Calculated properties

* GaN (gallium nitride), Sb on the N site (Sb<sub>N</sub>), charge +1, spin 1/2, about C1 symmetry, nucleus: Ga with 3 N at 1.92 to 1.94 Å and 1 Sb at 2.41 Å, 2.41 Å from the atom with the most spin: PBEsol on HSE06 geometries (remark: the isotropic part lacks core polarization) A<sub>iso</sub>(⁶⁹Ga) -25.6 MHz, ⁶⁹Ga anisotropic hyperfine parameter b (A∥ = a + 2b) 6.03 MHz
* non-crystalline Ga-Zn oxide of metal composition Ga:Zn = 5:1, O atom (bonded to 2 Ga and 1 Zn; 2.93 Å from the defect) at interstitial H (charge -1; as H on metal; nearest metals Ga at 1.6 Å, Ga at 2.5 Å, Ga at 2.8 Å, Ga at 3.0 Å and Ga at 3.3 Å): DFT-r2SCAN (remark: not checked against measurements; a learned potential made the glass; usually not the lowest form at this charge; without the cell's charged background, about 0.2 eV higher per unit of positive charge; with the core hole its sign may differ) O 1s binding energy shift in the initial-state approximation, relative to the O mean in the pristine film -0.83 eV, change in the atom's initial-state O 1s binding energy on introducing the defect 0.07 eV
* r-TiO<sub>2</sub> (rutile phase), coherent (101) epilayer on RuO<sub>2</sub> substrate, SG P21/c: HSE06 on r²SCAN+rVV10 geometries (remark: not checked against measurements) computed band gap 3.43 eV
* ligand-exchange pathway from Pt(CH<sub>2</sub>CHCH<sub>2</sub>)<sub>2</sub> + Zn(C<sub>2</sub>H<sub>5</sub>)<sub>2</sub> to Pt(CH<sub>2</sub>CHCH<sub>2</sub>)(C<sub>2</sub>H<sub>5</sub>) + Zn(CH<sub>2</sub>CHCH<sub>2</sub>)(C<sub>2</sub>H<sub>5</sub>) in the gas phase: ωB97X-D3(BJ) ΔS of reaction at 1 bar and 298 K 25.3 J/(mol K), change in zero-point energy on reaction -5.3 kJ/mol